Calculated properties

- Ru [P63/mmc], ordered alloy with Ge on 1 of 16 Ru sites, neutral Ru15Ge cell of symmetry P-6m2, in tension along [0001], other stresses relaxed: RPBE (remark: not checked against measurements; earlier instabilities weren't tested; the pure host has one before its peak) ideal tensile strength (first maximum of the true stress) 29.6 GPa, critical engineering strain εc at peak tensile stress 11.4 %, solute-induced relative change in the host's ideal strength in tension -25.7 %
- regular Si-O bond adjacent to the HfSiO4/Si(001) interface, 0.1 Å into the Si from interface 1, the upper (001) face of Si against HfSiO4, total charge 0, reaction: Si-O + H2 → Si-H + H-O: r²SCAN + transition-state theory with a kT/h prefactor (remark: one path at one site in one model; not checked against measurements) decadic logarithm of the forward rate constant in 1/s, corrected for zero-point energy, at 125 °C -14.6, decadic logarithm of the forward rate constant in 1/s, corrected for zero-point energy, at 400 °C -3.1, log10 of the ZPE-corrected reverse rate constant in s⁻¹ at 125 °C 1.5, log10 of the ZPE-corrected reverse rate constant in s⁻¹ at 400 °C 6.4
- cubic Y2O3 [Ia-3], interstitial O next to interstitial O, charge -1, spin 1/2, about C1 symmetry, nucleus: Y with 7 O at 2.26 to 2.36 Å, 2.26 Å from the atom with the most spin: DD-PBE0 on HSE06 geometries (remark: this charge is never the stable one; the isotropic part lacks core polarization) ⁸⁹Y Fermi contact coupling a_iso 8.96 MHz, Y-89 axial HFCC b (A∥ = a_iso + 2b) -0.47 MHz
- alpha-Al2O3 [R-3c], Hf-C pair (Hf_Al–C_O), q = 0, S = 1/2, approximately C1 symmetry: PBEsol on HSE06 geometries combined contribution of all aluminum atoms to the net spin magnetisation 0.03 electrons, combined contribution of all carbon atoms to the net spin magnetisation 0.70 electrons, combined contribution of all hafnium atoms to the net spin magnetisation 0.07 electrons, combined contribution of all oxygen atoms to the net spin magnetisation 0.20 electrons
- TiRu [Pm-3m], fluorine trapped by the titanium vacancy, F coordinated by 1 Ru and 4 Ti, one Ru atom displaced from its own site onto the Ti sublattice: RPBE on rescaled r²SCAN geometries (remark: not checked against measurements) interstitial F–vacancy binding energy without zero-point correction (positive = attractive) 2.17 eV, F–vacancy binding energy (relative to interstitial F, positive for attraction, with r2SCAN ZPE correction) 2.17 eV
- first transition state in the aqueous oxidation of the Si-Si bond of SiF3-SiH2BH3⁻ (a cluster model of boron-doped silicon) by peracetic acid, 3 further explicit waters, etchant at 1 mol/L, multistep oxidation; at this point: Si-O forms and H transfer: ωB97M-V/SMD//B3LYP-D4 Wiberg index of the scissile Si–Si bond to the leaving group 0.91, IAO partial charge of the central Si 1.59 e, partial charge on the leaving silicon from intrinsic atomic orbital analysis 0.27 e, Wiberg bond index (WBI) for the incipient Si–O bond 0.30
- gaseous HfMe, name: methylhafnium: binary-encounter-Bethe (BEB) theory on G0W0 levels//ωB97X-D3(BJ) (remark: not checked against measurements) electron collisional ionisation rate coefficient in a Maxwellian plasma with kT_e = 2 eV 2.6e-15 m³/s, electron collisional ionisation rate coefficient in a Maxwellian plasma with kT_e = 3 eV 1.1e-14 m³/s, electron collisional ionisation rate coefficient in a Maxwellian plasma with kT_e = 5 eV 3.8e-14 m³/s, electron collisional ionisation rate coefficient in a Maxwellian plasma with kT_e = 10 eV 1.2e-13 m³/s
- Mo vacancy in C11b-MoSi2(112) (Si termination), lowest-energy displacement pattern found for the top atoms in the termination's own unit cell: RPBE (remark: the same calculation in r2SCAN missed its lab check on pure metals' adatoms; its lowest form is Si vacancy plus Mo vacancy plus Si adatom; a lower path may exist; a lower form of the defect may exist; may depend on the cell's size; this form of the face wouldn't be stable in equilibrium; may not be converged with the cell's size) sum of formation and migration energies for diffusion across [11-1], stoichiometric composition at 300 °C 5.14 eV